{"compound": "amorphous InGaZnO4 of low density (4.75 g/cm³)", "system": "O atom (bonded to 2 In and 1 Zn at 2.00 to 2.06 Å), defect-free, quenched sample 1", "method": "r2SCAN with semicore states", "remark": "such values missed their lab check; a learned potential made the glass", "C_Q(¹⁷O) [MHz]": 4.16}